Calculated properties

WC (tungsten carbide) [P-6m2, hexagonal], B bound to the C vacancy | r2SCAN+rVV10 on rescaled r2SCAN geometries (remark: not checked against measurements) | base-10 logarithm of the number of vacancies per host atom needed to bind half of the boron atoms at 100 °C: -35.8 | base-10 logarithm of the number of vacancies per host atom needed to bind half of the boron atoms at 400 °C: -20.0 | base-10 logarithm of the number of vacancies per host atom needed to bind half of the boron atoms at 800 °C: -12.7